crystal; method; remark; harmonic free energy of adsorption at 10 Pa (200 °C) [eV]; harmonic free energy of adsorption at 10 Pa (300 °C) [eV]; harmonic free energy of adsorption at 10 Pa (400 °C) [eV]
AlH₂F adsorbed on the Mo(110) surface; rev-vdW-DF2; "this method missed its lab check on binding energies; some starts fell apart, so it may be short-lived"; -1.77; -1.52; -1.27